Calculations on orthorhombic FeIr₂Si (space group Cmcm, No. 63) with r2SCAN yield a magnitude of the spin contribution to the iridium magnetic moment in the presence of SOC of 0.33 μB, a magnitude of the spin contribution to the iron magnetic moment in the presence of SOC of 3.33 μB and a total spin moment M_spin with spin–orbit coupling (SOC) of 3.93 μB per formula unit. With r2SCAN, we obtain for orthorhombic Nd₄O₄Se₃ (space group Amm2, No. 38) (remark: 4f levels left out) a dE_g/dP of 14.0 meV/GPa, a theoretical ∂Eg/∂(ln V) of -1.22 eV, a theoretical volume deformation potential of the minimum direct band gap of -1.22 eV and a bulk modulus of elasticity of 87.2 GPa. Calculations on monoclinic AgBiCl₄ (space group C2/c, No. 15) with r2SCAN shifted to the HSE06 gap+SOC yield a refractive index at 589 nm approximately along c* of 2.14, a n(589 nm) at 9° from the a axis of 2.21 and an index of refraction along b at a wavelength of 589 nm of 2.28. Calculations on TiAu4 (space group Immm) with r2SCAN yield a mean Ti Bader volume of 10.3 Å³ and a mean Au Bader volume of 19.0 Å³.